First-principles data

CuLi3S2 [Ibam, orthorhombic]
functional: HSE06
theoretical band gap: 3.1 eV

AuTeBr [P2_1/c, monoclinic]
functional: HSE06
theoretical band gap: 1.6 eV

ScSrLiF6 [P-31c, trigonal]
functional: evGW0
theoretical band gap: 12.6 eV

Bi3O4HF2 [P1, triclinic]
functional: DD-r²SCANH with spin-orbit coupling
theoretical band gap: 4.7 eV

HfCaN2 [P4/nmm, tetragonal]
functional: HSE06
theoretical band gap: 2.9 eV

SeO2 [Pm]
functional: r²SCAN+rVV10
theoretical band gap: 3.4 eV

MnLiNaO2 [P-4m2, tetragonal]
functional: r2SCAN
theoretical band gap: 0.8 eV

LaPtAl [Pnma]
functional: PBE
theoretical band gap: 0.0 eV

Hg3O2Cl2 [I213]
functional: HSE06
theoretical band gap: 2.3 eV

W4TaS [P4/nmm, tetragonal]
functional: r²SCAN+rVV10
theoretical band gap: 0.0 eV

Er2O2CN2 [P-3m1, trigonal]
functional: HSE06
remark: 4f levels left out
theoretical band gap: 5.3 eV

KAlSe2 [C2/c]
functional: HSEsol
theoretical band gap: 3.5 eV

Pd3IBr5 [P1, triclinic]
functional: HSE06+D3
theoretical band gap: 1.5 eV

lutetium oxide fluoride (LuOF) [P4/nmm, tetragonal]
functional: HSE06
theoretical band gap: 6.2 eV

LiAl3 [P63/mmc]
functional: r2SCAN
theoretical band gap: 0.0 eV

YLuCl6 [Fm-3m, cubic]
functional: r²SCAN0
theoretical band gap: 6.6 eV